{"formula": "Fe5CoGa2", "sg": "R3m, #160", "xc": "r²SCAN", "misfit strain ε on the GaAs(111) substrate (optimal simple match with symmetry preserved) [%]": 1.4}